DFT results

Compound, Space group, System, Theory, Remark, Formation energy [eV]
Ta3NbV2C3, Cm, "neutral C vacancy (next to 2 Nb, 3 Ta and 1 V), 27-atom host supercell, chemical potentials taken from the elemental phases", rev-vdW-DF2, doubtful: it includes the strain energy of another functional's geometry, 2.83
CrAl, P4/nmm, "neutral Al vacancy, in the aluminum-rich limit, using a cell of 32 atoms", MACE-MPA-0 (machine-learned potential), -, 1.63
Ti3Co5, Pbam, "neutral H interstitial, in the titanium-rich limit, using a cell of 32 atoms", DFT (PBEsol), -, -0.19
Sc2SnN, P6_3/mmc, "neutral N self-interstitial, 32-atom host supercell, chemical potentials taken from the elemental phases", DFT-LDA, doubtful: it includes the strain energy of another functional's geometry, -0.46
K2TiWN4, I-4, "neutral K vacancy (site 1 of 2), 40-atom host supercell, chemical potentials taken from the elemental phases", r2SCAN+D3(BJ)-ATM, -, 3.29
ZnIn2S4 (zinc indium sulfide), -, "neutral S vacancy (next to 3 Zn) in a sheet, 28-atom host supercell, chemical potentials taken from the elemental phases", DFT (PBEsol), -, 1.95
NbRu4CuAl4, Amm2, "neutral Al vacancy (next to 2 Cu and 6 Ru), 40-atom host supercell, chemical potentials taken from the elemental phases", r2SCAN meta-GGA, -, 3.31
VPt4SSe9, P3m1, "neutral Pt vacancy (site 2 of 4), 45-atom cell, from the pure elements", PET-OMat-S (machine-learned potential), doubtful: it includes the strain energy of another functional's geometry, 3.15